YK₂BiSeS₃ in Pm, No. 6
functional: r2SCAN meta-GGA
conduction-band effective mass: 0.42 mₑ

Au₃Zn₂ in I4/mmm, No. 139
functional: r2SCAN meta-GGA
frequency of the lowest Γ-point optical mode (negative values denote imaginary frequencies): 48.68 cm⁻¹

SnSi₃ in R3̄m, No. 166, same cell size and shape as GeSi₃
functional: HSE06 hybrid DFT
remark: doubtful
calculated energy gap: 0.31 eV

TiZn in Cmmm, No. 65
functional: TPSS
mean atomic volume: 14.9 A^3/atom

Zr₄Pt₃NiGe₄ in R3m, No. 160
functional: r2SCAN meta-GGA
conduction-band effective mass: 1.27 mₑ

HfInZn in P4/nmm
functional: vdW-DF-cx
N(E) within ~0.2 eV of EF: 0.552 states/eV per atom

Cu₂SiSe₃ in Imm2, No. 44
functional: DFT (PBEsol)
mean atomic volume: 20.3 A^3/atom

MgCdSi2Sb4 in I-4
functional: PBEsol+D3(BJ)
calculated energy gap: 0.70 eV

Ti₃Ir₂NiAl₃ in P6̄2m, No. 189, biaxial ε∥ = +4.5%, (0001) plane
functional: r2SCAN meta-GGA
lattice strain perpendicular to the (0001) planes: -3.457 %

Cs2PoBr5Cl in I4mm
functional: HSE06 hybrid DFT
calculated energy gap: 3.37 eV

In₂GaP₃ in P3m1, No. 156
functional: DFT (PBEsol)
frequency of the lowest Γ-point optical mode (negative values denote imaginary frequencies): 36.72 cm⁻¹

Cd₃Pt₆CoNi₂ in C2/m, No. 12
functional: DFT-LDA
net magnetization: 0.33 Bohr magnetons per atom

Pt₂Cu₃ in R3̄m, No. 166, biaxial ε∥ = -1.2%, (0001) plane
functional: SevenNet-l3i5 (machine-learned potential)
strain energy Es: 4.635 meV per atom
mean in-plane normal stress in the tension-positive convention: -4.670 GPa

LiSr₂AgO₄ in P4/mmm, No. 123
functional: rVV10
Debye temperature (elastic): 406.9 K

Cs₄Cu₃Ag in Pmm2, No. 25, biaxial ε∥ = +2%, (001) plane
functional: DFT (PBEsol)
mean in-plane normal stress in the tension-positive convention: 0.397 GPa

K₂SrO₂ in P3̄m1, No. 164
functional: DFT (PBEsol)
Voigt–Reuss–Hill shear modulus: 7.53 GPa
VRH Young's modulus: 18.44 GPa
elastic constant C11: 62.84 GPa
elastic constant C12: 14.71 GPa
elastic constant C13: 3.01 GPa
elastic constant C33: 3.35 GPa

InAlPAs in R3m, No. 160, biaxial ε∥ = +3%, (0001) plane
functional: PBEsol on HSE06 bands + spin-orbit coupling
μn (directional avg., T = 300 K): 2606 cm2/V·s
average electron mobility in the strained plane at 300 K: 2819 cm2/V·s
electron drift mobility at 300 K, perpendicular to the strain plane: 2181 cm2/V·s
μp (∥ strained plane, avg., 300 K): 64.06 cm2/V·s

AgYPd₂ in P4/mmm, No. 123
functional: TM
calculated energy gap: 0.00 eV

MgCdHgZnS₄ in Pm, No. 6
functional: GW (G0W0 from r2SCAN)
calculated energy gap: 2.48 eV

FePd₃ in R3̄m, No. 166
functional: HISS
mean atomic volume: 14.5 A^3/atom

TaAg2Cu3 in P4mm, at 4 GPa
functional: r2SCAN+D3(BJ)-ATM
mean atomic volume: 14.0 A^3/atom

TiTa3V2N6 in R32, on the lattice of TiTa3Nb2N6
functional: HSE03
calculated energy gap: 0.00 eV

CaGa2Se4 in P-42m
functional: HISS
calculated energy gap: 2.37 eV

Au₂Ga₂Se₃Te in C2, No. 5
functional: HSE06 hybrid DFT
remark: without LO-TO splitting
ω_max(Γ): 239 cm⁻¹